Simulation summary

| Compound | Symmetry | Case | Method | Remark | Result |
|---|---|---|---|---|---|
| Cl replacing Sc at the metastable variant of the coincidence interface between Al₃Sc(111) and wurtzite AlN(0001̄) with N termination | - | most stable site, one solute atom per 1.16 nm², matched at 4:13 surface cells, rotated by 13.9°, AlN strained by 3.2% and 3.2% | DFT-r2SCAN | an idealized interface, with no sites tried inside the AlN; the clean interface may be only metastable | closest Cl-Al separation at the solute atom 2.48 Å; closest Cl-Sc separation at the solute atom 2.49 Å; closest Cl-N separation at the solute atom 2.95 Å; Bader charge of the Cl solute -0.92 e; Voronoi polyhedral volume of the Cl solute atom 21.6 Å3 |
| hydroxylated monoclinic ZrO2(-111), with 4.5 bridging OH per nm² | - | reaction O-Zr(C5H5)(NMe2)2* + O3 → O-Zr(C5H5)(NMe2)(NMeCH2-OOOH)* (oxidant's insertion; following O-H* + ZrCp(NMe2)3 → O-Zr(C5H5)(NMe2)2* + HNMe2; the grafted Zr is bonded to two O of the surface), 1.33 nm² cell | HSE06-D3(BJ)//r2SCAN+rVV10 | not checked against measurements; a barrierless path may exist; a lower path may exist; a spin crossing wasn't calculated; one determinant describes ozone poorly; other bonds change too | transition-state energy relative to the separated reactants 0.08 eV; reverse reaction barrier, largest minimum-to-saddle-point rise 2.82 eV |
| SiO₂(101) (α-cristobalite, 4.9 single silanols/nm²) | - | band of the bend of OH bonded to Si (the 2nd highest in wavenumber of 3 such; one mode per cell) at the reacting site after the step O-H* + Mo(NtBu)2(NMe2)2 → O-Mo(NtBu)2(NMe2)* + HNMe2, 1.6 nm² cell | DFT-PBEsol | not checked against measurements; the product may have lower forms; rough, from few k-points | IR intensity per cell summed over both in-plane directions 56 km/mol |
| reaction Cu(P(CH3)3)(Cp)* → Cu(P(CH3)3)* + (Cp)* on Al-terminated θ-CuAl2(001) precovered with 16.4 H per nm² | - | 1.83 nm² cell | harmonic transition-state theory on optB88-vdW//rev-vdW-DF2 | the same calculation in rev-vdW-DF2 missed its lab check on clean surfaces' barriers; the saddle has no imaginary mode on a rigid slab; the surface itself rearranges; may include a further rebuilding of the surface; any barrier to entering the layer is left out; may be too fast, as any rise to the separated fragments isn't counted | log₁₀ of the reaction probability per gas-surface collision at 300 °C, without blocking by the layer 0.0 |
| F-decorated O vacancy near the interface of amorphous ZrO₂ on amorphous Al₂O₃ | - | 0.1 Å into the amorphous Al2O3 from interface 1 | DFT-HSE06 | one site in one model; shallow levels aren't counted | stable charge state at the VBM of amorphous ZrO₂ 3 e; stable charge state at the CBM of amorphous ZrO₂ 0.00 e |
| substitutional Zn on an Hf site near the amorphous HfO₂/amorphous InGaZn₄O₇ interface | - | 2.5 Å into the amorphous HfO2 from interface 1, at a site bonded to 7 O | DFT-HSE06 | one site in one model | net magnetic moment (spin only) in charge state -2 0.00 μ_B; length of the shortest bond formed by the Zn atom, with O, charge state -2 1.908 Å; intrinsic atomic orbital charge, Zn atom, q = -2 1.51 e |
| GaAs(110), with one OH on each top Ga and one H on each top As | - | recoil ejection of AsH from the surface, kick along the outward normal to the group AsH as a whole, which has 3 As-Ga bonds to the surface and whose As lies 2.08 Å below the highest atom, 1.35 nm² cell at 0 K, one trajectory after a recoil of 8.669 eV | r2SCAN molecular dynamics | - | increase in potential energy at t = 120.49 fs 6.26 eV; increase in potential energy at t = 151.02 fs 6.54 eV; increase in potential energy at t = 182.52 fs 6.18 eV |
| ordered Hf₀.₅Zr₀.₅O₂ | Pc, no. 7 | nitrogen dopant on an oxygen site (NO), on the O site with 1 Hf + 2 Zr neighbours at a mean 2.11 Å, net spin 0 μB at charge +3 and 1 μB at charge +2, in a metastable form at charge +2 | DD-r2SCAN | it has rearranged away from the named sites | (+3/+2) CTL above the VBM 1.89 eV; (+3/+2) CTL below the CBM 4.44 eV |